Calculated properties

HSE06 predicts that nitrogen incorporated on the oxygen sublattice (N$_{\mathrm{O}}$) in θ-Al$_{2}$O$_{3}$ (O sublattice position coordinated by 3 Al atoms, mean separation 1.79 Å, total spin magnetization 0 μB (charge state +1), 1 μB (charge state 0)) (remark: a lower electronic state was found; from an extrapolated curve; such barriers missed their lab check, and real ones can be far lower) has an E$_{b}$,n (classical, CC diagram, q = +1 before capture) of 0.04 eV.
HISS predicts that selenium incorporated on the oxygen sublattice (Se$_{\mathrm{O}}$) in bixbyite In$_{2}$O$_{3}$ in Ia-3, #206 (net magnetization 1 μB (q = +3), 0 μB (q = +2), metastable geometry for q = +2) (remark: it has rearranged away from the named sites; one charge is never the lowest (negative U); the host also self-traps holes; such barriers missed their lab check, and real ones can be far lower) has a classical thermal barrier for hole capture from the 1D configuration-coordinate model, starting charge state +2 of 0.03 eV and a Marcus barrier for hole capture in charge state +2 of 0.00 eV.
HSE06 predicts that Sb on N's site in wurtzite AlN in P63mc (net spin 3 μB at charge +3 and 2 μB at charge +2) (remark: the spin is unsure; such barriers missed their lab check, and real ones can be far lower) has a classical thermal barrier for hole capture from the 1D configuration-coordinate model, starting charge state +2 of 0.02 eV and a Marcus barrier for hole capture in charge state +2 of 0.01 eV.
HSE06 gives manganese incorporated on the titanium sublattice (Mn$_{\mathrm{Ti}}$) in anatase TiO$_{2}$ (total spin moment of 3 μB in the 0 charge state and 4 μB in the -1 charge state) (remark: such barriers missed their lab check, and real ones can be far lower) an E$_{b}$,n (classical, CC diagram, q = 0 before capture) of 0.02 eV and a Marcus barrier for electron capture in charge state 0 of 0.02 eV.
HSE06 gives the sulfur–vacancy complex (S$_{\mathrm{O}}$–V$_{\mathrm{O}}$) in monoclinic HfO$_{2}$ in P2$_{1}$/c, #14 (O sites: CN = 3 to Hf, d$_{avg}$ = 2.08 Å, and CN = 3 to Hf, d$_{avg}$ = 2.08 Å, M = 0 μB (q = +2), 1 μB (q = +1), metastable at q = +1) (remark: it has rearranged away from the named sites; the host also self-traps holes; such barriers missed their lab check, and real ones can be far lower) a classical thermal barrier for hole capture from the 1D configuration-coordinate model, starting charge state +1 of 2.32 eV.
DD-r2SCAN gives gold incorporated on the zirconium sublattice (Au$_{\mathrm{Zr}}$) in monoclinic ZrO$_{2}$ in P2$_{1}$/c, #14 (total spin moment of 0 μB in the -1 charge state and 1 μB in the -2 charge state) (remark: such barriers missed their lab check, and real ones can be far lower) an E$_{b}$,n (classical, CC diagram, q = -1 before capture) of 0.22 eV and a Marcus barrier for electron capture in charge state -1 of 0.19 eV.
r2SCAN gives the hafnium–fluorine complex (Hf$_{\mathrm{Si}}$–F$_{\mathrm{i}}$) in quartz (SiO$_{2}$) in P3$_{2}$21, #154 (net magnetization 1 μB (q = 0), 0 μB (q = -1), metastable geometry for q = 0) (remark: from an extrapolated curve; such barriers missed their lab check, and real ones can be far lower) a classical thermal barrier for hole capture from the 1D configuration-coordinate model, starting charge state -1 of 0.01 eV.
r2SCAN gives Ca on Ga's site next to a vacancy of O in β-Ga2O3 in C2/m (on the Ga site with 4 O neighbours at a mean 1.84 Å and the O site with 3 Ga neighbours at a mean 1.91 Å, net spin 1 μB at charge +2 and 0 μB at charge +1, in a metastable form at charge +1) (remark: one charge would lose its carrier to a band; such barriers missed their lab check, and real ones can be far lower) an E$_{b}$,n (classical, CC diagram, q = +2 before capture) of 0.73 eV.
DD-r2SCAN gives the iron–nitrogen complex (Fe$_{\mathrm{Ga}}$–N$_{\mathrm{i}}$) in GaN (net magnetization 3 μB (q = +1), 4 μB (q = 0), metastable geometry for q = +1) (remark: may be a broken-symmetry spin state; such barriers missed their lab check, and real ones can be far lower) an E$_{b}$,n (classical, CC diagram, q = +1 before capture) of 0.63 eV, a Marcus barrier for electron capture in charge state +1 of 0.49 eV, a classical thermal barrier for hole capture from the 1D configuration-coordinate model, starting charge state 0 of 0.64 eV and a Marcus barrier for hole capture in charge state 0 of 0.50 eV.
DD-r2SCAN gives C on O's site in HfZrO4 in Pc (on the O site with 2 Hf + 2 Zr neighbours at a mean 2.19 Å, net spin 1 μB at charge +5 and 0 μB at charge +4) (remark: it has rearranged away from the named sites; one charge is never the lowest (negative U); an unsure charge correction; a lower structure may be missing; the host also self-traps holes; such barriers missed their lab check, and real ones can be far lower) a classical thermal barrier for hole capture from the 1D configuration-coordinate model, starting charge state +4 of 0.06 eV and a Marcus barrier for hole capture in charge state +4 of 0.04 eV.
HSE06 predicts that Mg on Sc's site in cubic Sc2O3 in Ia-3 (on the Sc site with 6 O neighbours at a mean 2.12 Å, net spin 1 μB at charge 0 and 0 μB at charge -1, in a metastable form at charge -1) (remark: the same atoms are lower as another defect; such barriers missed their lab check, and real ones can be far lower) has an E$_{b}$,n (classical, CC diagram, q = 0 before capture) of 2.37 eV.
HSE06 gives the phosphorus–phosphorus complex (P$_{\mathrm{Si}}$–P$_{\mathrm{Si}}$) in beta-Si$_{3}$N$_{4}$ (total spin moment of 0 μB in the 0 charge state and 1 μB in the -1 charge state) (remark: it has rearranged away from the named sites; one charge is never the lowest (negative U); from an extrapolated curve; such barriers missed their lab check, and real ones can be far lower) an E$_{b}$,n (classical, CC diagram, q = 0 before capture) of 0.11 eV, a Marcus barrier for electron capture in charge state 0 of 0.12 eV and a Marcus barrier for hole capture in charge state -1 of 1.25 eV.
r2SCAN gives the indium–vacancy complex (In$_{\mathrm{Zn}}$–V$_{\mathrm{O}}$) in ZnO (total spin moment of 1 μB in the +2 charge state and 0 μB in the +1 charge state) (remark: one charge is never the lowest (negative U); the pair isn't bound at some charges; one charge would lose its carrier to a band; such barriers missed their lab check, and real ones can be far lower) an E$_{b}$,n (classical, CC diagram, q = +2 before capture) of 0.21 eV and a classical thermal barrier for hole capture from the 1D configuration-coordinate model, starting charge state +1 of 0.34 eV.
DD-r2SCAN gives the nitrogen–hydrogen complex (N$_{\mathrm{As}}$–H$_{\mathrm{i}}$) in GaAs (net magnetization 1 μB (q = 0), 0 μB (q = -1), metastable geometry for q = -1) (remark: one charge would lose its carrier to a band; such barriers missed their lab check, and real ones can be far lower) an E$_{b}$,n (classical, CC diagram, q = 0 before capture) of 0.07 eV, a Marcus barrier for electron capture in charge state 0 of 0.07 eV and a Marcus barrier for hole capture in charge state -1 of 1.01 eV.
HISS predicts that a magnesium vacancy (V$_{\mathrm{Mg}}$) in MgO (total spin moment of 1 μB in the -1 charge state and 0 μB in the -2 charge state) (remark: the carrier changes its orbital on the way; from an extrapolated curve; such barriers missed their lab check, and real ones can be far lower) has a classical thermal barrier for hole capture from the 1D configuration-coordinate model, starting charge state -2 of 0.00 eV.
DD-r2SCAN gives the boron–silicon complex (B$_{\mathrm{Si}}$–Si$_{\mathrm{i}}$) in Si (total spin moment of 0 μB in the +1 charge state and 1 μB in the 0 charge state) (remark: one charge is never the lowest (negative U); the carrier changes its orbital on the way; from an extrapolated curve; such barriers missed their lab check, and real ones can be far lower) an E$_{b}$,n (classical, CC diagram, q = +1 before capture) of 0.12 eV, a Marcus barrier for electron capture in charge state +1 of 0.07 eV and a Marcus barrier for hole capture in charge state 0 of 0.02 eV.